| Crystal | System | Method | Remark | Result |
|---|---|---|---|---|
| non-crystalline SiO2 with 4.1 surface OH groups per square nanometer | reaction OH* + aniline → NHPh* + H2O, 1.45 nm² cell, gas at 10 Pa | transition-state theory on HSE06-D3(BJ)//r2SCAN+rVV10 | r2SCAN+rVV10 missed its lab check on sticking probabilities; one patch of a glass that a learned potential made; the slab has a lower form | log10 of the net rate per site in s⁻¹ at 150 °C, ignoring competing reactions -9.7; log10 of the net rate per site in s⁻¹ at 250 °C, ignoring competing reactions -8.0; log10 of the net rate per site in s⁻¹ at 350 °C, ignoring competing reactions -6.9; log10 of the net rate per site in s⁻¹ at 450 °C, ignoring competing reactions -6.1 |
| bare molybdenum(110) | reaction Ru(EtCp)2 → C14H17Ru* + H* (by C-H scission; Ru(EtCp)2 = bis(ethylcyclopentadienyl)ruthenium) at a full inhibitor layer of ethanol (bound by EtOH → C2H5O* + ½ H2; 5.9 per nm²), less one molecule per cell,, 1.54 nm² cell, gas at 10 Pa | transition-state theory on r2SCAN+rVV10 | not checked against measurements; assumes that the H is carried off; the reference layer relaxed to a lower form; with estimated vibrations | log10 of the net rate per site in s⁻¹ at 150 °C, ignoring competing reactions -4.3; log10 of the net rate per site in s⁻¹ at 250 °C, ignoring competing reactions -3.8; log10 of the net rate per site in s⁻¹ at 350 °C, ignoring competing reactions -3.4 |
| amorphous Si3N4 surface with 4.3 NH2 nm⁻² and 4.3 NH nm⁻² | reaction [CHO2]* + Mo(CO)6 → [CHO2]Mo(CO)5* + CO at a full inhibitor layer of HCOOH (bound by HCOOH + NH2* → CHO2* + NH3; 4.3 per nm²), less one molecule per cell,, 1.16 nm² cell, gas at 10 Pa | transition-state theory on rev-vdW-DF2//r2SCAN+rVV10 | not checked against measurements; its edge-sharing tetrahedra may be unusually reactive; one patch of a glass that a learned potential made; the slab has a lower form; with estimated vibrations | log10 of the net rate per site in s⁻¹ at 150 °C, ignoring competing reactions -8.8; log10 of the net rate per site in s⁻¹ at 250 °C, ignoring competing reactions -7.0; log10 of the net rate per site in s⁻¹ at 350 °C, ignoring competing reactions -5.7 |
| bare ruthenium(0001) | reaction HfCp2Cl2 → Hf(C5H5)2Cl* + Cl* (HfCp2Cl2 = dichlorobis(cyclopentadienyl)hafnium) at a full inhibitor layer of bis(dimethylamino)dimethylsilane (bound by SiMe2(NMe2)2 → SiC6H17N2* + ½ H2; 1.9 per nm²), 1.57 nm² cell, gas at 10 Pa | transition-state theory on rev-vdW-DF2//r2SCAN+rVV10 | not checked against measurements; a product has no bond to the surface, and might desorb; an unconfirmed saddle; its electronic state is in doubt; the inhibitors move aside, over an unknown barrier; the product can fall back, so it assumes a further step that takes 1 s; with estimated vibrations | log10 of the net rate per site in s⁻¹ at 150 °C, ignoring competing reactions -19.9; log10 of the net rate per site in s⁻¹ at 250 °C, ignoring competing reactions -18.9; log10 of the net rate per site in s⁻¹ at 350 °C, ignoring competing reactions -18.2 |